First-principles data

At the r2SCAN+rVV10 level, the reaction O-H* + PH3 → O-PH2* + H2 on methyl-terminated amorphous SiO2 with residual OH (2.8 Si-CH3 and 1.4 OH per nm²), a model of SiOCH (simulation cell cross-section 1.45 nm²) (remark: this method missed its lab check on barriers; one patch of a glass that a learned potential made; the slab may have a lower form) shows an activation barrier (from the adsorbed state) of 3.04 eV and a transition-state energy (relative to the separated reactants) of 2.63 eV.
According to RPBE//r2SCAN+rVV10, the reaction GeH4(g) + Cl* → H* + GeH3Cl(g) (exchange with a surface group; the two bonds swap partners) at a surface Si atom on (2×1) phase of Cl-covered Si(001) (periodic surface cell, 2.36 nm²) (remark: not checked against measurements) has an activation barrier (from the adsorbed state) of 2.07 eV, a transition-state energy (relative to the separated reactants) of 2.19 eV, a reverse barrier (from the adsorbed products) of 1.16 eV and an overall barrier (largest rise from any state to a later one, desorption included) of 2.19 eV.
At the HSE06-D3(BJ)//r2SCAN+rVV10 level, the reaction Si2H5* + H* → SiH2* + SiH4(g) (elimination from an adsorbed fragment; the group's SiH3 leaves with the other site's H, and its Si atom bonds to that site) at two bonded surface atoms (Ge-Si2H5 and Ge-H) on otherwise H-covered Si(110) (1.25 nm² cell) (remark: not checked against measurements; a lower path may exist) shows an activation barrier of 2.62 eV and a reverse barrier (from the adsorbed products) of 1.14 eV.
At the rev-vdW-DF2//r2SCAN+rVV10 level, the reaction O-SnBr3* + H2O → O-SnBr2(OH)* + HBr (co-reactant's ligand exchange; following O-H* + SnBr4 → O-SnBr3* + HBr; the grafted Sn is bonded to two O of the surface) on amorphous InGaZnO4 with 6.9 OH per nm² (1.16 nm² cell) (remark: r2SCAN+rVV10 missed its lab check on barriers; a lower path may exist; one patch of a glass that a learned potential made; the barrier may be largely the molecule's release from another site; the saddle may be that of another motion) shows an activation barrier (from the adsorbed state) of 1.65 eV, a transition-state energy (relative to the separated reactants) of 0.77 eV, a reverse barrier (from an intermediate) of 0.35 eV and an overall barrier (largest rise from any state to a later one, desorption included) of 1.96 eV.
According to rev-vdW-DF2//r2SCAN+rVV10, the reaction tBuCOOH → C5H9O2* + H* (by C-H scission; tBuCOOH = pivalic acid) on pristine Mo(110) (simulation cell cross-section 1.12 nm²) (remark: r2SCAN+rVV10 missed its lab check on barriers) has an activation barrier (from the adsorbed state) of 0.89 eV and a transition-state energy (relative to the separated reactants) of -0.98 eV.
According to rev-vdW-DF2//r2SCAN+rVV10, the ligand transfer F* + SiCl2(CH3)2 → Cl* + SiFCl(CH3)2, which hands Cl to a top Al atom (originally bonded to 3 O and 3 F) on fluorinated α-Al2O3(0001), θ(F) = 15.3 nm⁻² (1.37 nm^2 surface supercell) (remark: r2SCAN+rVV10 missed its lab check on barriers; a surface atom is also pulled from its site) has an activation barrier (from the adsorbed state) of 2.86 eV, a transition-state energy (relative to the separated reactants) of 2.58 eV and a reverse barrier (from the adsorbed products) of 1.18 eV.
According to r2SCAN+rVV10, the reaction [C6H5S]* + Ru(EtCp)2 → EtCp* + [C6H5S]Ru(EtCp) (Ru(EtCp)2 = bis(ethylcyclopentadienyl)ruthenium) at a full inhibitor layer of benzenethiol (bound by PhSH → C6H5S* + ½ H2; 2.8 per nm²), less one molecule per cell, on clean TiN (100) facet (simulation cell cross-section 1.78 nm²) (remark: not checked against measurements; a lower path may exist; from a constrained structure, not a true saddle; its electronic state is in doubt) has an activation barrier (from the adsorbed state) of 3.20 eV.
According to ωB97M-V//r2SCAN+rVV10, the etch step *HfCl2 + *O + HF(g) + H2O(g) → *HfCl2-F + *O-H + H2O(g) (HF splitting its H-F bond over HfCl2 and O, with H2O as the proton's relay) on chlorinated m-HfO2(-111), terminal Cl 2.3 nm⁻², bridging Cl 6.9 nm⁻² (at a site where one Hf atom starts bonded to O at 1.98, O at 2.03, O at 2.06, O at 2.17, O at 2.31, Cl at 2.42, Cl at 2.73 Å, 1.31 nm² cell) (remark: not checked against measurements; a barrierless path may exist; a higher saddle may lie on the way; includes the strain of a crowded layer) has an activation barrier (from the adsorbed state) of 1.21 eV, a transition-state energy (relative to the separated reactants) of 0.38 eV and a reverse barrier (from the adsorbed products) of 0.10 eV.